Calculated properties

[r2SCAN meta-GGA] Pb8Te (I4/mmm, tetragonal): E_form = -0.01 eV/atom
[r2SCAN meta-GGA] CsBaPO4 (P21/m, monoclinic), (10-1) facet: surface energy = 0.28 J m-2
[r²SCAN+rVV10] CdGaSbS (R3m, rhombohedral), (11-20) facet: ionization potential = 5.12 eV
[r2SCAN meta-GGA] HfVMo (Imma, orthorhombic), (010) facet: surface energy = 2.69 J m-2
[DD-RSH-CAM with spin-orbit coupling] ordered Mg0.75Hg0.25Te (P-43m, cubic): calculated bandgap = 2.23 eV
[r²SCAN+U] Y2VO5 (C2/c, monoclinic): volumetric swelling on lithium uptake = 10.0 %, average Li intercalation voltage = 1.14 V, energy of the Li-filled structure relative to competing phases = 150 meV atom⁻¹, incorporated Li content x (atoms/f.u.) = 1, average binding energy of interstitial Li = 1.14 eV
[r2SCAN meta-GGA] ordered Sc3.5In1.5N (Cmmm, orthorhombic): magnetization M = 0.00 μB per atom
[r2SCAN meta-GGA] LaAsSe3 (Pna21, orthorhombic): bulk modulus K = 43 GPa